{"formula": "WS2", "sg": "P63/mmc", "case": "sheet, 1 layer", "xc": "MACE-MPA-0+D3(BJ) (machine-learned potential)", "formation enthalpy [eV atom⁻¹]": -0.86}
{"formula": "CdPSe3", "sg": "No. 148", "case": "atomically thin sheet, 2 layers", "xc": "rev-vdW-DF2", "cleavage energy [J m-2]": 0.28}